DFT results

A nitrogen interstitial defect next to a hydrogen interstitial defect in baddeleyite-type hafnium dioxide (net magnetization 0 μB (q = 0), 1 μB (q = -1)) was studied in HISS (remark: a lower electronic state was found; one charge is never the lowest (negative U); the host also self-traps holes; from an extrapolated curve; such barriers missed their lab check, and real ones can be far lower), where its Marcus barrier height for hole trapping at the defect with charge -1 equals 0.05 eV. A nitrogen interstitial defect next to a substitutional antimony dopant in c-silicon (net magnetization 1 μB (q = +1), 0 μB (q = 0)) was studied in DD-r²SCAN (remark: other motions may carry the capture; such barriers missed their lab check, and real ones can be far lower), where its Marcus barrier for electron capture in charge state +1 equals 0.07 eV.